At the HSE06//r²SCAN+rVV10 level, the removal of one surface atom as SiF2(g) on initially bare Si(111), with adatoms and rest atoms (2×2), after adsorbing 5.2 F per nm² (1.53 nm² cell) (remark: not checked against measurements; a rebuilt layer, which a real surface needn't reach; an upper bound) shows an energy of removal at the most favourable site found, using surface ligands where any are needed of 2.37 eV.
According to r²SCAN+rVV10, the removal of one surface atom as SiF4(g) on HF-exposed α-quartz SiO2(0001), 9.7 F nm⁻², with 5.6 HF nm⁻² adsorbed (periodic surface cell, 1.44 nm² in area) (remark: not checked against measurements; a rebuilt layer, which a real surface needn't reach; an upper bound) has an energy of removal at the most favourable site found, using surface ligands where any are needed of 0.65 eV.
At the RPBE//r²SCAN+rVV10 level, the removal of one surface atom as TaF(g) on originally bare cubic-phase TaN(100) in which 2.6 N per nm² were replaced by 3 F apiece (periodic surface cell, 0.77 nm² in area) (remark: not checked against measurements; an upper bound; its electronic state is in doubt; r2SCAN+rVV10's magnetism here may be an artefact; the starting surface has a lower form) shows an energy of removal at the most favourable site found, using surface ligands where any are needed of 6.65 eV.
According to RPBE//r²SCAN+rVV10, the removal of one surface atom as InCl2(g) on In0.5Ga0.5As(110) surface carrying 11.0 adsorbed chlorine atoms per nm², with no adsorbates beforehand (periodic surface cell, 1.46 nm² in area) (remark: not checked against measurements; a rebuilt layer, which a real surface needn't reach; an upper bound; the alloy is an ordered stand-in) has an energy of removal at the most favourable site found, using surface ligands where any are needed of 2.38 eV.
According to HSE06//r²SCAN+rVV10, the removal of one surface atom as AsH3(g) on GaAs(110) surface carrying 3.0 adsorbed hydrogen atoms per nm², with no adsorbates beforehand (periodic surface cell, 1.35 nm² in area) (remark: not checked against measurements; an upper bound) has an energy of removal at the most favourable site found, using surface ligands where any are needed of 2.34 eV.
At the HSE06//r²SCAN+rVV10 level, the removal of one surface atom as TiCl4(g) on tetragonal SrTiO3(001) with SrO termination, initially bare, after exchange of 7.4 O/nm², each for 2 Cl (periodic surface cell, 1.21 nm² in area) (remark: not checked against measurements; a rebuilt layer, which a real surface needn't reach; an upper bound) shows an energy of removal at the most favourable site found, using surface ligands where any are needed of 3.98 eV.
At the RPBE//r²SCAN+rVV10 level, the removal of one surface atom as Nb(g) on niobium (110) surface, bare before adsorption, with 1.1 × 10¹⁴ Br atoms/cm² adsorbed (periodic surface cell, 0.92 nm² in area) (remark: not checked against measurements; an upper bound) shows an energy of removal at the most favourable site found, using surface ligands where any are needed of 7.45 eV.
At the RPBE//r²SCAN+rVV10 level, the removal of one surface atom as AlI(g) on aluminum (100) surface, bare before adsorption, with 12.6 × 10¹⁴ I atoms/cm² adsorbed (periodic surface cell, 1.27 nm² in area) (remark: not checked against measurements; a lower structure may exist; a rebuilt layer, which a real surface needn't reach; an upper bound; its electronic state is in doubt; may include the layer's own relaxation) shows an energy of removal at the most favourable site found, using surface ligands where any are needed of -0.56 eV.
According to HSE06//r²SCAN+rVV10, the removal of one surface atom as GeO(g) on Ge(100)-(2×1) with each dimer capped by two H, one per atom, plus 6.3 adsorbed O per nm² (periodic surface cell, 1.28 nm² in area) (remark: not checked against measurements; a rebuilt layer, which a real surface needn't reach; an upper bound) has an energy of removal at the most favourable site found, using surface ligands where any are needed of 3.77 eV.
According to r²SCAN+rVV10, the removal of one surface atom as GaF3(g) on GaN(0001) carrying 0.75 F per outermost Ga atom, with 3.8 N/nm² each replaced by 3 F (periodic surface cell, 1.05 nm² in area) (remark: not checked against measurements; a rebuilt layer, which a real surface needn't reach; an upper bound; the polar slab has an unscreened field) has an energy of removal at the most favourable site found, using surface ligands where any are needed of 3.03 eV.
At the RPBE//r²SCAN+rVV10 level, the removal of one surface atom as MgCl2(g) on formerly bare MgO(100) after exchanging 5.7 O per nm² for Cl at 2 Cl per O (periodic surface cell, 1.41 nm² in area) (remark: not checked against measurements; a rebuilt layer, which a real surface needn't reach; an upper bound) shows an energy of removal at the most favourable site found, using surface ligands where any are needed of 1.93 eV.
At the rev-vdW-DF2//r²SCAN+rVV10 level, the removal of one surface atom as RhCl3(g) on rhodium (100) surface, bare before adsorption, with 13.9 × 10¹⁴ Cl atoms/cm² adsorbed (periodic surface cell, 1.15 nm² in area) (remark: not checked against measurements; a rebuilt layer, which a real surface needn't reach; an upper bound; its electronic state is in doubt; r2SCAN+rVV10's magnetism here may be an artefact) shows an energy of removal at the most favourable site found, using surface ligands where any are needed of 3.10 eV.
According to RPBE//r²SCAN+rVV10, the removal of one surface atom as PBr3(g) on InP(110) surface carrying 4.1 adsorbed bromine atoms per nm², with no adsorbates beforehand (periodic surface cell, 1.47 nm² in area) (remark: not checked against measurements; a rebuilt layer, which a real surface needn't reach; an upper bound) has an energy of removal at the most favourable site found, using surface ligands where any are needed of 3.86 eV.
According to HSE06//r²SCAN+rVV10, the removal of one surface atom as SiCl4(g) on 4H-SiC(0001) with one H per top Si atom, after an uptake of 6.1 HCl nm⁻² (periodic surface cell, 0.98 nm² in area) (remark: not checked against measurements; a rebuilt layer, which a real surface needn't reach; an upper bound; on the hexagonally stacked one of this polytype's two terraces) has an energy of removal at the most favourable site found, using surface ligands where any are needed of 0.83 eV.
At the RPBE//r²SCAN+rVV10 level, the removal of one surface atom as H2O(g) on rearranged surface-fluorinated m-HfO2(-111) slab bearing F, with HF adsorbed at an areal density of 4.6 nm⁻² (periodic surface cell, 1.31 nm² in area) (remark: not checked against measurements; a rebuilt layer, which a real surface needn't reach; an upper bound) shows an energy of removal at the most favourable site found, using surface ligands where any are needed of 0.41 eV.
According to RPBE//r²SCAN+rVV10, the removal of one surface atom as NH3(g) on β-Si3N4(0001) with 2.7 HF/nm² adsorbed on a surface initially bearing 6.0 F/nm² and 6.0 NH/nm² (periodic surface cell, 1.50 nm² in area) (remark: not checked against measurements; a rebuilt layer, which a real surface needn't reach; an upper bound) has an energy of removal at the most favourable site found, using surface ligands where any are needed of 0.34 eV.